Simulation summary

crystal	case	method	remark	log10 of the rate constant in s⁻¹ for reaction from the adsorbed state at 25 °C	log10 of the rate constant in s⁻¹ for reaction from the adsorbed state at 250 °C	log10 of the rate constant in s⁻¹ for reaction from the adsorbed state at 600 °C
amorphous Si3N4 with 4.3 F and 4.3 NH per nm²	etch step (*N)3SiF + Cl(g) → (*N)2SiClF + *N• (Cl• breaking the Si-N back bond, from the Si side), at a site with one Si that starts bonded to F at 1.58, N at 1.73, N at 1.77 and N at 1.80 Å, whose 1.80 Å bond breaks, 1.16 nm² cell	transition-state theory on r2SCAN+rVV10	this method missed its lab check on barriers; a barrierless path may exist; a lower path may exist; for an etchant aimed at that atom, though a free one may go elsewhere; its edge-sharing tetrahedra may be unusually reactive; one patch of a glass that a learned potential made; one site of one small amorphous model; semilocal DFT tends to lower or remove radicals' barriers; the surface is metastable, as it has a lower form	5.3	8.6	10.4
α-cristobalite SiO2(101) surface with 4.9 single silanols/nm²	etch step (*O)3Si(SH) + HF(g) + H2O(g) → (*O)3SiF + H2O(g) + H2S(g) (HF replacing SH, with H2O as the proton's relay), A_cell = 1.63 nm²	transition-state theory on HSE06-D3(BJ)//r2SCAN+rVV10	r2SCAN+rVV10 missed its lab check on barriers	-11.1	-1.3	3.9